ordered SnPtS₃.₅Te₀.₅ (space group #8), under +3.6% shear between [001] and [010] by HSE06 -> mean nearest-neighbor separation 2.432 angstrom, smallest first-neighbour distance of platinum 2.362 angstrom, longest Pt–neighbour distance in the first coordination sphere 2.639 angstrom
YZrIr₂Al (space group #119), uniaxially strained by -1.2% along [001] by HSE06 -> density of electronic states g(E) within roughly 0.2 eV on either side of the Fermi level 0.607 states/eV per atom, ΔE vs. the undeformed cell 1.369 meV/atom, longitudinal stress in uniaxial tension (+) or compression (−) -1.735 GPa
Nb3Mo2Co (space group P4/mmm) by r²SCAN -> mass density 9.227 g cm⁻³, mean nearest-neighbor separation 2.730 angstrom, lattice constant a 3.193 angstrom, c lattice constant 9.350 angstrom, avg. 1NN shell distance (Nb site) 2.881 angstrom
Rb₂AuBi (space group #63) by PBEsol -> bulk modulus B 14 GPa
Cs₂SrMg₂S₄ (space group #12), (001) plane strained biaxially by +1.6%, remaining dimensions unchanged by HSE06 (remark: without LO-TO splitting) -> maximum zone-center phonon frequency (no LO-TO splitting) 381 cm-1
CuAl3P2Se2 (space group P-4m2) by HLE17 (remark: doubtful) -> directionally averaged hole effective mass (harmonic mean) 0.766 m_e
ScHgZnAl (space group #216) by PBEsol+SOC (remark: without LO-TO splitting) -> maximum zone-center phonon frequency (no LO-TO splitting) 198 cm-1
NbWRuCu (space group #25) by PBEsol (remark: without LO-TO splitting) -> maximum zone-center phonon frequency (no LO-TO splitting) 248 cm-1
CdB₂GeO₆ (space group #148) by PBEsol -> low-frequency dielectric constant 9.7
Hg₆S₃SeTe₂ (space group #12) by PET-OMat-S (machine-learned potential) -> ΔE_f 0.02 eV/atom
Li₂TlAlSe₄ (space group #82) by r²SCAN -> conduction-band effective mass 0.33 m_e
ordered InP₀.₂As₀.₈ (space group #119), under biaxial strain of -1.2% in the (001) plane by SOGGA11 -> lowest optical-branch frequency at the BZ center (negative for an imaginary mode) 19.26 cm-1